[HSE06 with r2SCAN's spin-orbit shift] WSeS on Mo0.5W0.5Se2: theoretical lower sheet's gap = 1.76 eV, theoretical upper sheet's gap = 1.90 eV
[HSE06 with r2SCAN's spin-orbit shift] PtTe2/HfSSe van der Waals heterostructure (remark: unreliable, as it has next to no gap): theoretical lower sheet's gap = 1.41 eV, theoretical upper sheet's gap = 0.646 eV
[HSE06 with r2SCAN's spin-orbit shift] ZrSe2 on Mo0.25W0.75S2: theoretical lower sheet's gap = 2.05 eV, theoretical upper sheet's gap = 1.08 eV
[HSE06 with r2SCAN's spin-orbit shift] WSe2/ZrSe3 van der Waals heterostructure: theoretical lower sheet's gap = 1.22 eV, theoretical upper sheet's gap = 1.72 eV